Calculated properties

According to r2SCAN, GaAlN2 [P3m1] has an effective mass of holes in the a–b plane of 1.3 m0 and an effective hole mass along the crystallographic c axis of 3.5 m0.